DFT results

[transition-state theory on optB88-vdW//r2SCAN+rVV10 (no better than guessing on published processes)] bare W(110) versus amorphous Si3N4 with 4.3 NH2 and 4.3 NH per nm², initial uptake of MoCl5 after the inhibitor iodoethane (100 Pa; a layer with a one-molecule gap in each cell wherever it stays), p_precursor = 10 Pa (remark: r2SCAN+rVV10 missed its lab check on sticking probabilities; first steps on ideal surfaces, not a film's selectivity; one patch of a glass that a learned potential made; the slab has a lower form; this approach missed its lab check on selectivity; uptake on Si3N4 may be too high; uptake on W(110) may be too high): log10 of the uptake rate on W(110) over that on Si3N4 (250 °C) = 0.0, log10 of the uptake rate on W(110) over that on Si3N4 (400 °C) = 0.0, log10 of the uptake rate on W(110) over that on Si3N4 (550 °C) = 0.4